Simulation summary

- (100)-oriented WRh$_{8}$ surface (#139), slab thickness = 8.1 Å: rev-vdW-DF2 density of states within about 0.2 eV of the Fermi energy 1.156 states/eV per atom
- (110)-oriented MgHf$_{3}$N surface (#63), slab thickness = 6.3 Å: GGA-PBEsol density of states within about 0.2 eV of the Fermi energy 1.321 states/eV per atom
- Y2BiTe (R-3m), (11-20) surface, 8.7 Å film: GGA-PBEsol density of states within about 0.2 eV of the Fermi energy 0.598 states/eV per atom
- (100)-oriented HfZrNb$_{2}$Si$_{2}$ surface (#107), slab thickness = 3.8 Å: HSE density of states within about 0.2 eV of the Fermi energy 1.051 states/eV per atom
- CaCo4Sn6 (I-42m), (001) surface, 4.6 Å film: mBEEF (remark: doubtful) density of states within about 0.2 eV of the Fermi energy 0.755 states/eV per atom
- (100)-oriented Ti$_{2}$PdZn surface (#139), slab thickness = 5.8 Å: mBEEF density of states within about 0.2 eV of the Fermi energy 1.247 states/eV per atom
- (100)-oriented ZrRhAg$_{2}$ surface (#139), slab thickness = 5.7 Å: HSE density of states within about 0.2 eV of the Fermi energy 0.432 states/eV per atom
- (010)-oriented Pd$_{6}$Ag$_{5}$Bi surface (#65), slab thickness = 18.7 Å: v2-sregTM density of states within about 0.2 eV of the Fermi energy 0.311 states/eV per atom
- (10$\bar{1}$0)-oriented TiV$_{2}$ surface (#194), slab thickness = 8.7 Å: HSE density of states within about 0.2 eV of the Fermi energy 0.809 states/eV per atom
- (100)-oriented NpIr$_{2}$Si$_{2}$ surface (#129), slab thickness = 6.1 Å: GGA-PBEsol (remark: not the ground state) density of states within about 0.2 eV of the Fermi energy 1.921 states/eV per atom, spin polarization near the Fermi level 69.34 %, largest local magnetic moment (spin contribution) 3.681 μB
- (11$\bar{2}$0)-oriented CoCuSnBi surface (#156), slab thickness = 8.1 Å: r²SCAN density of states within about 0.2 eV of the Fermi energy 0.830 states/eV per atom
- (010)-oriented Zr$_{2}$Ti$_{3}$N$_{5}$ surface (#71), slab thickness = 4.4 Å: GGA-PBEsol (remark: doubtful) density of states within about 0.2 eV of the Fermi energy 0.486 states/eV per atom
- CrNi$_{2}$ (#139): HISS density of states within about 0.2 eV of the Fermi energy 0.616 states/eV per atom, mean Fermi speed 4.810 10⁵ m/s
- (11$\bar{2}$0)-oriented Au$_{3}$Zn surface (#187), slab thickness = 7.3 Å: r²SCAN density of states within about 0.2 eV of the Fermi energy 0.306 states/eV per atom
- (010)-oriented La$_{2}$CuSn$_{6}$ surface (#38), slab thickness = 8.9 Å: GGA-PBEsol density of states within about 0.2 eV of the Fermi energy 0.515 states/eV per atom
- Ta5WMo4 (P4/mmm), (110) surface, 4.5 Å film: HISS density of states within about 0.2 eV of the Fermi energy 0.835 states/eV per atom